First-principles data

We ran MACE-MPA-0+D3(BJ) (machine-learned potential) on Co on the Fe site in FeSb4 [C2] (1 in 6) and found that its ΔE_sub is -0.3 eV.